| Crystal | Case | Functional | Remark | ¹⁷O quadrupole coupling C_Q (eQV_zz/h) [MHz] |
|---|---|---|---|---|
| reduced-density amorphous InGaZnO₄ (ρ = 5.53 g cm⁻³) | O atom (bonded to 1 In, 1 Ga and 1 Zn; 2.63 Å from the defect) at an O vacancy holding one H (charge +1; as H on metal; the missing O was bonded to 2 In, 1 Ga and 1 Zn; nearest metals Ga at 1.8 Å, In at 2.2 Å, In at 2.6 Å, Zn at 3.6 Å and Zn at 3.7 Å) | LAK on r2SCAN geometries | such values missed their lab check; a learned potential made the glass; includes a lasting rearrangement of the glass | 4.44 |